Compound	Symmetry	System	Functional	Result	lab value
zirconium monosilicide	Fm-3m	treated as non-magnetic	DFT (r2SCAN)	volumetric mass density 5.03 g/cc; cohesive energy 5.93 eV atom⁻¹; density of states at the Fermi energy 0.197 per eV per atom	ZrSi (phase not stated): density = 5.56 g/cm³ (X-ray)
NbGe	P213	O interstitial	DFT (r2SCAN)	effective volume of one added oxygen atom 8.7 Å^3; difference in total cell magnetic moment (with minus without one interstitial O atom) 0.00 Bohr magnetons	-
2H-NbTe2	P63/mmc	(0001) surface	r2SCAN+rVV10	vacuum work function 5.19 eV	-
Zr3CdO	Cmcm	-	DFT (r2SCAN)	total magnetic moment per atom 0.00 μ_B/atom	-